First-principles data

[r²SCAN+rVV10] slab of Si(110) whose top-layer atoms are each capped with one H, etch step (*Si)(*SiH)2SiH + HBr(g) → (*Si)(*SiH)2SiBr + H2(g) (HBr replacing H), supercell cross-section 1.25 nm²: interatomic distance between the newly bonded Si and Br atoms in the product = 2.26 Å